Calculated properties

Ge3Si (#26), (010) slab, 6.9 Å slab, dangling bonds saturated with H
functional: rMS-RPBEl
IP: 4.50 eV

SnSSe, ultrathin sheet
functional: r2SCAN
IP: 6.51 eV

InGaAl2P4 (#121), (100) slab, 13.9 Å thick
functional: PBEsol
IP: 5.40 eV

AlB2P2As (C2), (100) surface, 10.3 Å film
functional: r2SCAN
IP: 5.04 eV